Within r2SCAN+rVV10, Ga adatom on free-standing 1L 1H-WSe2 with a V_W + 3V_Se defect complex of adjacent sites, cut from the upper face (remark: not checked against measurements; leaving the opening costs more) is found to have a through-sheet diffusion barrier from the deepest site of 0.98 eV. Within rev-vdW-DF2 on r2SCAN+rVV10 geometries, Zr adatom on free-standing 1H-MoSe2 monolayer with a MoSe_6 vacancy, one Mo removed with all six nearest Se (remark: not checked against measurements; the empty opening is metastable; leaving the opening costs more) is found to have a through-sheet diffusion barrier from the deepest site of 0.43 eV.